Calculations on Fe on Ga's site next to interstitial Be in wurtzite GaN in P63mc (charge +2, spin 5/2, about Cs symmetry, nucleus: Fe with 4 N at 1.95 to 2.10 Å, part of the defect and with the most spin) with r2SCAN on HSE06 geometries (remark: transition-metal guests' couplings missed their lab check; the orbital term is left out, and may be large) yield an isotropic hyperfine constant a of iron-57 of -10.3 MHz and a ⁵⁷Fe dipolar hyperfine parameter A_dip (A∥ = A_iso + 2A_dip) of -0.20 MHz. With r²SCAN, we obtain for an Ar interstitial in WC in P6̄m2, No. 187 (Ar replaces C and the displaced C goes off-lattice (lowest-energy site), 6 W/9 C neighbours, vs. Ar gas) (remark: not checked against measurements; the small cell strains the interstitial, raising its energy) an energy of solution ΔE_sol (ZPE not included) of 16.60 eV and a dissolution energy including zero-point vibrational energy of 16.66 eV. Calculations on the reaction H* + H* → H2(g) (recombinative desorption) at two bonded surface atoms (Ga-H and Sb-H) on otherwise clean GaAs(110) (1.35 nm² cell) with RPBE//r2SCAN+rVV10 (remark: r2SCAN+rVV10 missed its lab check on barriers) yield an activation barrier of 0.96 eV and a backward barrier from the adsorbed products of 1.33 eV. With PBEsol on r2SCAN geometries, we obtain for vacancy-mediated Mo diffusion in Ni₂Al₃ in P3̄m1, No. 164 (on the Ni sublattice, in a pair with one Ni vacancy) (remark: not checked against measurements; an upper bound; activation energies built on it missed their lab check) an in-plane migration barrier, (001) plane of 2.47 eV, an E_m (3D), upper bound of 3.21 eV and an energy of the highest solute–vacancy exchange transition state above the lowest-energy solute–vacancy pair of 2.02 eV. With r2SCAN with HSE06 band edges, we obtain for Ag on Al's site in YAl3N4 in Cm (an ordered alloy, on the 2a site with 4 N neighbours at a mean 1.96 Å, with the pure elements as reservoirs) (remark: not checked against measurements) an E_form (E_F at midgap) of 5.31 eV and a defect charge state q (E_F at midgap) of -2 e. With r²SCAN, we obtain for an O atom (neighbours Ga at 1.82 Å (which has 3 O), Zn at 2.06 Å (5 O), In at 2.10 Å (5 O); 3.1 Å from the defect) at an O vacancy holding one H (charge 0; as H on metal; the missing O was bonded to 1 In, 2 Ga and 1 Zn; nearest metals Zn at 1.7 Å, Ga at 1.9 Å, Ga at 2.3 Å, In at 2.7 Å and Ga at 3.2 Å) in amorphous In-Ga-Zn-O (In:Ga:Zn = 1:3:6) (remark: a learned potential made the glass; it may ionize in a larger cell; this form is never the stable one in HSE06) an integrated s spin density within the atom's PAW sphere of 0.008 electrons and an on-site p spin magnetisation within the PAW radius of 0.045 electrons. With rev-vdW-DF2, we obtain for CH3C(CH2)C(CH3)CH3 adsorbed on Al/Ru-terminated RuAl(110) (remark: this method missed its lab check) a formation energy w.r.t. CH₄(g) + H₂(g) of 3.38 eV. With harmonic transition-state theory on RPBE//rev-vdW-DF2, we obtain for scission of surface-bound CHCHCCHCO into surface-bound CHCHCCH and CO on Ir(100) a log10 of the forward rate constant in s⁻¹ at 200 °C of 9.8, a log10 of the forward rate constant in s⁻¹ at 300 °C of 10.4, a log10 of the forward rate constant in s⁻¹ at 400 °C of 10.8 and a log10 of the reverse rate coefficient in s⁻¹ per surface site at 300 °C, for unit coverages of the reacting species of -0.8. With HSE06, we obtain for a La–La defect pair (La_Zr–La_Zr) in monoclinic ZrO₂ (charge -1, spin 1/2, about C1 symmetry, nucleus: O with 2 Zr at 2.09 to 2.15 Å and 2 La at 2.39 to 2.40 Å, 2.52 Å from the atom with the most spin) (remark: this charge is never the stable one) a ¹⁷O principal hyperfine coupling constant (smallest in magnitude) of 1.69 MHz, a ¹⁷O HFC principal value A_ii (second largest in magnitude) of 1.84 MHz, an oxygen-17 hyperfine interaction tensor eigenvalue farthest from zero of -24.8 MHz and a core-polarization contribution to the ¹⁷O isotropic hyperfine coupling constant of 7.29 MHz. With HSE06 on r2SCAN geometries, we obtain for an O atom (bonded to 3 Ga; 3.38 Å from the defect) at an O vacancy with two H 3.4 and 5.8 Å away (charge +2; as one H on metal and a hydroxyl; the missing O was bonded to 2 Ga and 1 Zn; the metals nearest to the vacant site are Ga at 1.7 Å, Ga at 2.0 Å, Zn at 2.2 Å, Ga at 3.3 Å and Zn at 3.4 Å) in amorphous Ga-Zn-O with Ga:Zn = 2:1 (remark: such values missed their lab check; a learned potential made the glass; includes a lasting rearrangement of the glass) a nuclear quadrupole coupling constant C_Q of ¹⁷O of 5.95 MHz. With HSE06, we obtain for interstitial O near the interface of amorphous Al2O3 on β-Ga2O3(-201) (3.1 Å into the amorphous Al2O3 from interface 1, bonded to 2 Al + 1 O at charge +2, bonded to 3 Al at charge -2) (remark: one site in one model; a metastable level; its depth differs with its charge; this method missed its lab check; includes rebonding) a configuration-coordinate difference ΔQ between the 0 and -1 charge states of 11.7 amu^½ Å. Calculations on adsorbed SiH₃CH₃ on dmap-precovered (1.9 nm⁻²) Ni/Si-terminated NiSi(111) (1.54 nm² cell, dmap: 1-dimethylamino-2-propoxide) with RPBE//rev-vdW-DF2 (remark: the same calculation in rev-vdW-DF2 missed its lab check on clean surfaces; an adsorbed state may be short-lived; the layer has a lower arrangement that the search missed; the clean surface's cell may differ in width) yield a weakening of adsorption relative to the clean surface (positive if weaker) of 0.13 eV. With r2SCAN+rVV10, we obtain for the polar Pca2₁ phase of ZrO₂ with 3.12 cat.% Sc and Cl on 1.56% of anion sites (zero stress, single Zr₃₁ScO₆₃Cl SQS cell, homogeneous polarization switching with polar and spacer layers interchanged) (remark: this method missed its lab check; another path to the same state is lower; real films switch at far lower fields) a forward intrinsic coercive field (maximum-slope estimate from the switching path) of 13.5 MV/cm and an intrinsic coercive field from the maximum slope of the switching path, backward of 10.9 MV/cm. Calculations on the reactant complex (RC) of the protolysis Sn(CH₃)₃F(g) + HF(g) → Sn(CH₃)₂F₂(g) + CH₄(g) (multiplicity = 1) with PBE0-D3(BJ)//ωB97X-D3(BJ) (remark: not checked against measurements) yield a H(298 K) − ΣH(free reactants, 298 K) of -43.0 kJ mol⁻¹. With HISS, we obtain for O on C's site with added H near the interface of SiO2 on the polar faces of 4H-SiC (4.2 Å into the 4H-SiC from interface 1, the Si face, (0001), of 4H-SiC against SiO2) (remark: one site in one model; one charge is only metastable; the same calculation in HSE06 missed its lab check) a thermodynamic transition level ε(+2/+1) relative to the 4H-SiC valence band maximum of -0.93 eV. Calculations on the gas-phase conversion of Ga(CH₃)(NH₂)₂ to Ga(NH₂)₃ via protonolysis by NH₃ with release of CH₄ with r2SCAN-D4//ωB97X-D3(BJ) yield a H(products) − H(reactants) at 298 K of -40.2 kJ mol⁻¹. Calculations on the aqueous cleavage of the Si-Si bond of Si(SiH3)(OH)2-SiH3 (a cluster model of silicon) by HF (no further explicit waters, etchant at 1 mol/L, direct path with no adduct) with PBE0-D3(BJ)/SMD//B3LYP-D4 (remark: this method missed its lab check) yield a relative Gibbs energy of the pre-reactive complex (25 °C, separated reactants as zero) of 1.7 kJ mol⁻¹, a Gibbs free energy of the TS relative to separated reactants, Si-F formation with Si-Si cleavage and H transfer, at 25 °C of 151.3 kJ mol⁻¹ and a product-complex free energy at 25 °C, referenced to the free reactants of -116.4 kJ mol⁻¹. With HSE06 on r2SCAN geometries, we obtain for an O atom (bonded to 2 Ga and 2 Zn; to 2 Ga and 1 Zn without the defect; 2.91 Å from the defect) at an O vacancy holding two H (charge +2; as one H on metal and a hydroxyl; the missing O was bonded to 2 Ga and 1 Zn; nearest metals Ga at 1.5 Å, Zn at 2.4 Å, Ga at 2.5 Å, Zn at 3.1 Å and Zn at 3.3 Å) in amorphous Ga-Zn-O with Ga:Zn = 1:1 (remark: such values missed their lab check; a learned potential made the glass) a nuclear quadrupole coupling constant C_Q of ¹⁷O of -3.12 MHz. Calculations on V_O in a-In-Zn-O (In:Zn = 5:1) (site-averaged) with HSE06 + transition-state theory with r2SCAN prefactors (remark: a learned potential made the glass; not checked against measurements; leaves out hops that are too fast for the theory, which lowers the mean) yield a base-10 logarithm of the transition-state-theory rate (per second) for the lowest-barrier vacancy hop, q = +2, 250 °C of 7.4 and a base-10 logarithm of the transition-state-theory rate (per second) for the lowest-barrier vacancy hop, q = +2, 400 °C of 8.7. Calculations on a rocksalt MgO/ZnO (001) superlattice (3/1 cation monolayers per period, no external stress, P4/mmm phase, a ≤ b in pseudocubic notation) with GGA-PBEsol (remark: the same calculation in r2SCAN+rVV10 missed its lab check) yield an a-axis soft-mode frequency of 334 cm-1, a soft TO mode frequency for E ∥ b of 334 cm-1, a c-axis soft-mode frequency of 228 cm-1, a soft-mode fraction of the ionic dielectric constant along a of 0.62, a fraction of the b-axis ionic permittivity due to the soft mode of 0.62 and a soft-mode dielectric strength normalised to the sum over all polar phonons (E ∥ c) of 0.22. Calculations on an In atom (bonded to 5 O; 3.43 Å from the defect) at an O vacancy holding one H (charge -1; as H on metal; the missing O was bonded to 2 In and 1 Ga; nearest metals In at 2.0 Å, Ga at 2.2 Å, In at 2.3 Å, In at 3.4 Å and Ga at 3.6 Å) in amorphous In-Ga-Zn-O (In:Ga:Zn = 3:1:1) with HSE06 on r2SCAN geometries (remark: such values missed their lab check, which had only other elements; a learned potential made the glass; metals trap two of the electrons, and in HSE06 such forms are almost never as stable as charge +1) yield a quadrupole coupling constant C_Q of ¹¹⁵In of 235 MHz. With HSE06 on r2SCAN geometries, we obtain for 4H-SiC:S (P63mc, [S] = 3.0×10²¹ cm⁻³, 6.25% of Si sites) (ordered array of neutral impurities on quasi-cubic (k) sites, 4 nearest-neighbor C, pure host's r2SCAN lattice, local symmetry C_1h, spin-orbit coupling neglected) (remark: not checked against measurements) a calculated intrinsic band gap of the host material of 3.137 eV. With PBEsol on HSE06 geometries, we obtain for an Os substitutional on Ti in antiferrodistortive SrTiO₃ (q = +2, S = 1, approximate C1 symmetry) (remark: some of the distortion may be the host's own) a total spin population on the O atoms of 0.80 electrons, a total spin population on the Os atoms of 1.04 electrons, a total spin population on the Sr atoms of 0.03 electrons and a total spin population on the Ti atoms of 0.13 electrons. Calculations on a C–N defect pair (C_Si–Nᵢ) in Si (total magnetic moment 0 μB for q = +1 and 1 μB for q = 0) with HISS (remark: the carrier changes its orbital on the way; such barriers missed their lab check, and real ones can be far lower) yield a hole capture barrier E_b (classical, CCD, initial charge state q = 0) of 0.18 eV and a Marcus-theory energy barrier to hole capture, initial charge 0 of 0.16 eV. With r2SCAN+rVV10, we obtain for H₂O₂ adsorbate on a hydroxylated In₂O₃(111) surface (bixbyite structure) with a bridging OH coverage of 3.4 per nm² (molecularly adsorbed at 0.56 per nm²) a total Bader charge summed over the adsorbate atoms, net of nuclear charge of -0.06 e and a vacuum level shift upon adsorption of 0.27 eV. Calculations on an O interstitial near the Al₂O₃/Al₀.₂₅Ga₀.₇₅N(0001) interface (4.8 Å into the Al0.25Ga0.75N from interface 1, the Ga face, (0001), of Al0.25Ga0.75N against Al2O3, bonded to 2 Al + 2 Ga at charge +2, bonded to 3 Al at charge -2) with HISS (remark: one site in one model; includes a wider rearrangement of the stack; the defect moves or rebonds away from this site; the same calculation in HSE06 missed its lab check) yield an E(+2/0) − E_V, with E_V of Al₀.₂₅Ga₀.₇₅N of 1.60 eV and an E(0/-2) − E_V, with E_V of Al₀.₂₅Ga₀.₇₅N of 3.59 eV. Calculations on a Br substitutional on O in monoclinic Ga₂O₃ (on O bonded to 3 Ga at 1.91 Å on average, magnetization 0 μB per cell at charge +3 and 1 μB per cell at charge +2) with DD-r2SCAN (remark: one charge is never the lowest (negative U); one vibration describes it poorly; the host also self-traps holes; such barriers missed their lab check, and real ones can be far lower) yield a hole capture barrier E_b (classical, CCD, initial charge state q = +2) of 0.44 eV. Calculations on the ligand transfer F* + WCl6 → Cl* + WFCl5, which hands Cl to a top Hf atom (originally bonded to 6 F) on HfF4(100) (1.52 nm² cell) with HSE06-D3(BJ)//r2SCAN+rVV10 (remark: r2SCAN+rVV10 missed its lab check on barriers) yield an intrinsic activation energy (relative to the adsorbed reactant) of 0.83 eV, an energy of the TS referenced to the separated reactants of -0.10 eV and a backward barrier from the adsorbed product state of 0.76 eV. With DLPNO-CCSD(T)/CBS//B3LYP-D4 plus ωB97M-V/SMD solvation, we obtain for silicon cluster SiH₂(SiH₃)-H: Si-H cleavage by aqueous HF₂⁻ with NH₄⁺ (associative mechanism, 3 additional explicit waters, preformed etchant complex at 1 mol/L) (remark: this method missed its lab check) a free energy of activation ΔG_act (25 °C, max. rise from reactants or any prior minimum) of 85.1 kJ mol⁻¹ and a common logarithm of the transition-state theory (TST) rate per bond per second with 1 molar pre-associated etchant at 25 °C of -2.1. With r2SCAN-D4/SMD//B3LYP-D4, we obtain for Si–O bond cleavage in Si(OSiH₃)F₂-OSiH₃ (a cluster model of SiO₂) by OH⁻ in aqueous solution (1 M etchant, 2 more waters treated explicitly, associative channel) (remark: this method missed its lab check; the change with temperature is unreliable) a log10 of the pseudo-first-order Eyring rate constant per bond in s⁻¹ at 80 °C and 1 mol/L etchant of 5.0. Calculations on the reactant complex of the gas-phase abstraction Co(tmeda)Cl2 + NH2 → Co(CH3N(CH2)CH2CH2N(CH3)CH3)Cl2 + NH3 (triplet; tmeda: tetramethylethylenediamine) with r2SCAN-D4//ωB97X-D3(BJ) (remark: not checked against measurements; spin-contaminated) yield a H(298 K) − ΣH(free reactants, 298 K) of -113.8 kJ mol⁻¹. Calculations on a wurtzite Al₀.₆₇Sc₀.₃₃N(0001) capacitor with short-circuited Mo(110) electrodes (8 cation planes thick, ordered alloy with zigzag chains of the rarer cation, at -1% biaxial strain, bcc Mo strained to fit the film, abrupt single-domain model) with RPBE on r2SCAN+rVV10 geometries (remark: the same calculation in HSE06 missed its lab check; the electrode is strained by up to 5.3%) yield a Φ_n (P pointing away from the interface) of 0.88 eV, an electron barrier Φ_e at the interface with positive bound polarization charge of 0.80 eV, a p-type SBH (polarization away from the interface) of 2.10 eV and a φ_Bp at the interface where P points from the film into the electrode of 2.18 eV.